Simulation summary

the gas-phase dissociation SiMe2(NHtBu)⁻ → SiMe2 + NHtBu⁻ / ωB97M-V//ωB97X-D3(BJ) (remark: not checked against measurements) / dissociation energy at 0 K 3.25 eV
O out-diffusion at Al-terminated Al3Ti(110), from the preferred subsurface site in the top 2.15 Å to the preferred adsorption site, at 1.4 O atoms per nm² / RPBE + harmonic transition-state theory on rescaled rev-vdW-DF2 geometries and vibrations (remark: not checked against measurements) / log10 of the rate constant in s⁻¹ (200 °C) 9.3 / log10 of the rate constant in s⁻¹ (300 °C) 9.9 / log10 of the rate constant in s⁻¹ (400 °C) 10.3
monoclinic HfO2 (space group P21/c), Ir on Hf's site, charge -1 / r2SCAN / Bader charge of O (one atom 5.3 Å from the defect's centre) -1.29 e / Bader charge of O (one atom 5.5 Å from the defect's centre) -1.30 e
gaseous aluminium triiodide (AlI3), I atom (bonded to Al; one of 3 alike), isolated, in vacuum / PBEsol ΔSCF on r²SCAN+rVV10 geometries (remark: its lab check passed, but lacked some of these elements) / core-level I 3d5/2 binding energy (from the vacuum level, calibrated to one measured line) 626.56 eV / core-level I 3d5/2 binding-energy shift (relative to I bonded to H in gaseous HI) -1.00 eV